DFT results

Within ωB97M-V//r2SCAN+rVV10, H₂O₂ adsorbed at a hydroxylated β-Ga₂O₃(010) surface with 5.8 singly coordinated and 5.8 bridging OH per nm² (molecular adsorption, coverage 0.73 nm⁻²) (remark: not checked against measurements) is found to have an adsorption energy (negative if bound) of -1.11 eV.

Within RPBE-D3//r2SCAN+rVV10, the CF₃COOH/monoclinic HfO₂(1̄11) adsorption system, bare surface (molecular adsorption, coverage 0.76 nm⁻²) (remark: not checked against measurements; at best metastable, as a reacted form is lower in r2SCAN+rVV10; a bond of the surface opens) is found to have an adsorption energy (negative if bound) of -1.43 eV.

Within RPBE//rev-vdW-DF2, adsorbed CH₂CO on Ni–Si-terminated NiSi(010) (lattice constants ordered b < a < c) (remark: the same calculation in rev-vdW-DF2 missed its lab check) is found to have an adsorption energy (negative if bound) of -1.64 eV and a formation energy (against CH4(g), H2O(g) and H2(g)) of 2.31 eV.

N2 adsorbed on Ru(0001) precovered with 1.3 hfac per nm² (1.59 nm² cell, hfac: hexafluoroacetylacetonate) was studied in r2SCAN+rVV10//rev-vdW-DF2 (remark: the same calculation in rev-vdW-DF2 missed its lab check on clean surfaces), where its adsorption energy (negative if bound) equals -0.92 eV.